{"compound": "the aqueous cleavage of the Zn-S bond of Zn(OH)(H2O)2-SH (a cluster model of ZnS) by H3PO4", "system": "3 further explicit waters, etchant at 1 mol/L, an alternative to the lowest path found, a path on which the metal first binds the new group", "method": "LC-ωPBE-D3(BJ)/SMD//B3LYP-D4", "remark": "this method missed its lab check; the metal has fewer neighbors than in many solids, so may react far more easily than its film; the metal may hold too few waters; ωB97M-V's barriers on metals are below measured ones", "effective activation Gibbs energy at 25 °C (maximum rise above the lowest preceding minimum, reactants included) [kJ mol⁻¹]": 59.4}
{"compound": "oxidation of the Si–H bond in the silicon cluster model SiH(SiH3)(OH)–H by aqueous H2O2", "system": "3 extra explicit H2O, [etchant] = 1 M, multistep oxidation pathway", "method": "LC-ωPBE-D3(BJ)/SMD//B3LYP-D4", "remark": "this method missed its lab check", "effective activation Gibbs energy at 25 °C (maximum rise above the lowest preceding minimum, reactants included) [kJ mol⁻¹]": 140.1, "log10 k (Eyring, per bond, k in s⁻¹, 25 °C, 1 M etchant)": -11.8}
{"compound": "Sn–O bond-breaking reaction of Sn(OH)3-OSn(OH)3 (SnO2 cluster model) in water with NH2OH as the O-nucleophile", "system": "with 3 extra explicit water molecules and 1 M etchant, route where the new group first attaches to the metal", "method": "ωB97M-V/C-PCM//B3LYP-D4", "remark": "this method missed its lab check; the metal has fewer neighbors than in many solids, so may react far more easily than its film; the metal may hold too few waters; ωB97M-V's barriers on metals are below measured ones; forms with a further bridge, which can be much lower, were left out", "effective activation Gibbs energy at 25 °C (maximum rise above the lowest preceding minimum, reactants included) [kJ mol⁻¹]": 38.5, "log10 k (Eyring, per bond, k in s⁻¹, 25 °C, 1 M etchant)": 6.1}
{"compound": "the aqueous cleavage of the Si-O bond of Si(OSiH3)(OH)2-OSiH3 (a cluster model of SiO2) by F⁻", "system": "no further explicit waters, etchant at 1 mol/L, associative path", "method": "ωB97M-V/C-PCM//B3LYP-D4", "remark": "this method missed its lab check; with so few waters the barrier may be far off", "effective activation Gibbs energy at 25 °C (maximum rise above the lowest preceding minimum, reactants included) [kJ mol⁻¹]": 39.8, "log10 k (Eyring, per bond, k in s⁻¹, 25 °C, 1 M etchant)": 5.8}
{"compound": "oxidation of the In–Sb bond in the InSb cluster model InCl2(H2O)-SbH2 by Br2 in aqueous solution", "system": "3 extra explicit H2O, [etchant] = 1 M, multistep oxidation pathway", "method": "r²SCAN-D4/SMD//B3LYP-D4", "remark": "this method missed its lab check; rough, as its top isn't a saddle; the metal has fewer neighbors than in many solids, so may react far more easily than its film; the metal may hold too few waters; ωB97M-V's barriers on metals are below measured ones", "effective activation Gibbs energy at 25 °C (maximum rise above the lowest preceding minimum, reactants included) [kJ mol⁻¹]": 21.6, "log10 k (Eyring, per bond, k in s⁻¹, 25 °C, 1 M etchant)": 9.0}
{"compound": "the aqueous cleavage of the Si-O bond of Si(OH)2F-OSi(OH)3 (a cluster model of SiO2) by HF", "system": "4 further explicit waters, etchant at 1 mol/L, an alternative to the lowest path found, associative path", "method": "ωB97M-V/SMD//B3LYP-D4", "remark": "this method missed its lab check", "effective activation Gibbs energy at 25 °C (maximum rise above the lowest preceding minimum, reactants included) [kJ mol⁻¹]": 40.2}
{"compound": "aqueous Ge-Si scission with F⁻ as the etching species (GeH2F-SiH3 cluster for SiGe)", "system": "adduct-free direct pathway, 1 M etchant, 3 added explicit waters", "method": "r²SCAN-D4/SMD//B3LYP-D4", "remark": "this method missed its lab check; ωB97M-V's barriers for Ge and SiGe are far above those from measured etch rates", "effective activation Gibbs energy at 25 °C (maximum rise above the lowest preceding minimum, reactants included) [kJ mol⁻¹]": 143.6, "log10 k (Eyring, per bond, k in s⁻¹, 25 °C, 1 M etchant)": -12.4}
{"compound": "acid hydrolysis of the Mo–O bond in the MoO3 cluster model MoO2(OH)-OMoO2OH by aqueous H3O⁺", "system": "3 more waters included explicitly, 1 mol dm⁻³ etchant, proceeds by hydrolysis", "method": "PBE0-D3(BJ)/SMD//B3LYP-D4", "remark": "this method missed its lab check; the metal has fewer neighbors than in many solids, so may react far more easily than its film; the metal may hold too few waters; ωB97M-V's barriers on metals are below measured ones; forms with a further bridge, which can be much lower, were left out", "effective activation Gibbs energy at 25 °C (maximum rise above the lowest preceding minimum, reactants included) [kJ mol⁻¹]": 66.7, "log10 k (Eyring, per bond, k in s⁻¹, 25 °C, 1 M etchant)": 1.1}
{"compound": "the aqueous cleavage of the Si-H bond of Si-H on the dimer of a nine-atom cage cut from Si(100) and capped with H (a cluster model of silicon) by water (helped by NH3)", "system": "3 further explicit waters, etchant at 1 mol/L, an alternative to the lowest path found, associative path", "method": "r²SCAN-D4/SMD//B3LYP-D4", "remark": "this method missed its lab check", "effective activation Gibbs energy at 25 °C (maximum rise above the lowest preceding minimum, reactants included) [kJ mol⁻¹]": 97.1}
{"compound": "Si nitride Si-N bond cleavage by H2PO4⁻ (Si(NH2)F2-NHSiH3 cluster, aqueous phase)", "system": "plus 3 explicit H2O, etchant conc. 1 M, proceeding associatively on a path other than the lowest found", "method": "ωB97M-V/SMD//B3LYP-D4", "remark": "this method missed its lab check; the vibrations don't confirm a saddle; ωB97M-V's Si-N barriers are far below those from measured etch rates", "effective activation Gibbs energy at 25 °C (maximum rise above the lowest preceding minimum, reactants included) [kJ mol⁻¹]": 33.3}
{"compound": "hydrolysis of the W–O bond in the WO3 cluster model WO2(OH)-OWO2OH by H2O in aqueous solution", "system": "6 extra explicit H2O, pure water, hydrolysis reaction", "method": "ωB97M-V/C-PCM//B3LYP-D4", "remark": "this method missed its lab check; the metal has fewer neighbors than in many solids, so may react far more easily than its film; the metal may hold too few waters; ωB97M-V's barriers on metals are below measured ones; forms with a further bridge, which can be much lower, were left out", "effective activation Gibbs energy at 25 °C (maximum rise above the lowest preceding minimum, reactants included) [kJ mol⁻¹]": 65.3, "log₁₀(k_TST/s⁻¹) per bond (pure H₂O, 25 °C)": 1.4}
{"compound": "reaction of the F⁻ anion with the silicon nitride model compound Si(NH2)3-NH2 to break the Si–N bond under aqueous conditions", "system": "plus 4 explicit H2O, etchant conc. 1 M, proceeding associatively", "method": "ωB97M-V/SMD//B3LYP-D4", "remark": "this method missed its lab check; ωB97M-V's Si-N barriers are far below those from measured etch rates", "effective activation Gibbs energy at 25 °C (maximum rise above the lowest preceding minimum, reactants included) [kJ mol⁻¹]": 52.9, "log10 k (Eyring, per bond, k in s⁻¹, 25 °C, 1 M etchant)": 3.5, "log k2 (Eyring, per bond, k2 in M⁻¹ s⁻¹, 25 °C, infinite dilution)": 3.5}
{"compound": "cleavage of the In–As bond by HF in water for the In(OH)2(H2O)-AsH2 cluster model of InAs", "system": "1 supplementary explicit water, [etchant] 1 mol/L, the new group coordinating to the metal as the first step", "method": "r²SCAN-D4/SMD//B3LYP-D4", "remark": "this method missed its lab check; the metal has fewer neighbors than in many solids, so may react far more easily than its film; the metal may hold too few waters; ωB97M-V's barriers on metals are below measured ones", "effective activation Gibbs energy at 25 °C (maximum rise above the lowest preceding minimum, reactants included) [kJ mol⁻¹]": 93.2, "log10 k (Eyring, per bond, k in s⁻¹, 25 °C, 1 M etchant)": -3.5}
{"compound": "the aqueous oxidation of the Si-Si bond of SiH(SiH3)2-SiH3 (a cluster model of silicon) by H2O2", "system": "4 further explicit waters, etchant at 1 mol/L, an alternative to the lowest path found, one-step oxidation", "method": "ωB97M-V/C-PCM//B3LYP-D4", "remark": "this method missed its lab check", "effective activation Gibbs energy at 25 °C (maximum rise above the lowest preceding minimum, reactants included) [kJ mol⁻¹]": 142.2}
{"compound": "wet-etch scission of the Si-N bond in the silicon-rich nitride cluster Si(SiH3)2(NH2)-NHSiH3 by OH⁻", "system": "plus 3 explicit H2O, etchant conc. 1 M, proceeding associatively", "method": "ωB97M-V/C-PCM//B3LYP-D4", "remark": "this method missed its lab check; ωB97M-V's Si-N barriers are far below those from measured etch rates", "effective activation Gibbs energy at 25 °C (maximum rise above the lowest preceding minimum, reactants included) [kJ mol⁻¹]": 48.3, "log10 k (Eyring, per bond, k in s⁻¹, 25 °C, 1 M etchant)": 4.3}
{"compound": "OH⁻ attack on a Sn(OH)3-OSn(OH)3 cluster representing SnO2 with Sn–O bond rupture in aqueous medium", "system": "4 more waters included explicitly, 1 mol dm⁻³ etchant, proceeds by hydrolysis", "method": "r²SCAN-D4/SMD//B3LYP-D4", "remark": "this method missed its lab check; the metal has fewer neighbors than in many solids, so may react far more easily than its film; the metal may hold too few waters; ωB97M-V's barriers on metals are below measured ones; forms with a further bridge, which can be much lower, were left out", "effective activation Gibbs energy at 25 °C (maximum rise above the lowest preceding minimum, reactants included) [kJ mol⁻¹]": 46.8, "log10 k (Eyring, per bond, k in s⁻¹, 25 °C, 1 M etchant)": 4.6}
{"compound": "Si–Si bond-breaking reaction of NH4⁺/F⁻ with SiH2(OH)-SiH3, a cluster model for silicon, in water", "system": "extra explicit H2O: 3, etchant: 1 mol/L, preassociated, mechanism: associative, path: alternative to lowest found", "method": "ωB97M-V/SMD//B3LYP-D4", "remark": "this method missed its lab check", "effective activation Gibbs energy at 25 °C (maximum rise above the lowest preceding minimum, reactants included) [kJ mol⁻¹]": 59.8}
{"compound": "oxidation of the Si–H bond in the silicon cluster model SiH(SiH3)2–H by aqueous H2O2", "system": "extra explicit H2O: 6, etchant: 1 M, path: alternative to the lowest found, mechanism: one-step oxidation", "method": "PBE0-D3(BJ)/SMD//B3LYP-D4", "remark": "this method missed its lab check", "effective activation Gibbs energy at 25 °C (maximum rise above the lowest preceding minimum, reactants included) [kJ mol⁻¹]": 131.5}
{"compound": "aqueous Si-O hydrolysis of low-k OSG (cluster model Si(CH3)2F-OSiH3)", "system": "+3 explicit H2O, pure H2O, associative, not the lowest path found", "method": "ωB97M-V/SMD//B3LYP-D4", "remark": "this method missed its lab check", "effective activation Gibbs energy at 25 °C (maximum rise above the lowest preceding minimum, reactants included) [kJ mol⁻¹]": 107.2}
{"compound": "the aqueous cleavage of the Si-O bond of Si(OH)3-OH by H3PO4 with H3O⁺", "system": "3 further explicit waters, etchant at 1 mol/L, its parts already together, associative path", "method": "r²SCAN-D4/SMD//B3LYP-D4", "remark": "this method missed its lab check", "effective activation Gibbs energy at 25 °C (maximum rise above the lowest preceding minimum, reactants included) [kJ mol⁻¹]": 54.2, "log₁₀(k_TST/s⁻¹) per bond (25 °C, [preassociated etchant] = 1 M)": 3.3}
{"compound": "Si nitride Si-N bond cleavage by H2PO4⁻ (Si(NHSiH3)(OH)2-NHSiH3 cluster, aqueous phase)", "system": "plus 3 explicit H2O, etchant conc. 1 M, proceeding associatively on a path other than the lowest found", "method": "ωB97M-V/SMD//B3LYP-D4", "remark": "this method missed its lab check; ωB97M-V's Si-N barriers are far below those from measured etch rates", "effective activation Gibbs energy at 25 °C (maximum rise above the lowest preceding minimum, reactants included) [kJ mol⁻¹]": 56.7}
{"compound": "oxidation of the Al–As bond in the AlAs cluster model Al(OH)2(H2O)-AsH2 by H2O2 in aqueous solution", "system": "3 extra explicit H2O, [etchant] = 1 M, multistep oxidation pathway", "method": "ωB97M-V/SMD//B3LYP-D4", "remark": "this method missed its lab check; the metal has fewer neighbors than in many solids, so may react far more easily than its film; the metal may hold too few waters; ωB97M-V's barriers on metals are below measured ones", "effective activation Gibbs energy at 25 °C (maximum rise above the lowest preceding minimum, reactants included) [kJ mol⁻¹]": 56.3, "log10 k (Eyring, per bond, k in s⁻¹, 25 °C, 1 M etchant)": 2.9}
{"compound": "the aqueous cleavage of the Si-N bond of Si(OSiH3)2(NH2)-NHSiH3 (a cluster model of silicon oxynitride) by OH⁻ with N(CH3)4⁺", "system": "3 further explicit waters, etchant at 1 mol/L, its parts already together, associative path", "method": "LC-ωPBE-D3(BJ)/SMD//B3LYP-D4", "remark": "this method missed its lab check; probably overstates the barrier, as another protonated group would leave first; ωB97M-V's Si-N barriers are far below those from measured etch rates", "ΔG‡(25 °C, largest rise from reactants or any earlier minimum, incl. off-path) [kJ mol⁻¹]": 49.1, "log₁₀(k_TST/s⁻¹) per bond (25 °C, [preassociated etchant] = 1 M)": 4.2}
{"compound": "cleavage of the Si-H bond of Si(CH3)3-H (a cluster model of hydrogen-rich SiC or SiCO) by OH⁻ in aqueous solution", "system": "plus 3 explicit H2O, etchant conc. 1 M, proceeding associatively", "method": "DLPNO-CCSD(T)/CBS//B3LYP-D4 plus ωB97M-V/SMD solvation", "remark": "this method missed its lab check", "effective activation Gibbs energy at 25 °C (maximum rise above the lowest preceding minimum, reactants included) [kJ mol⁻¹]": 85.4, "log10 k (Eyring, per bond, k in s⁻¹, 25 °C, 1 M etchant)": -2.2}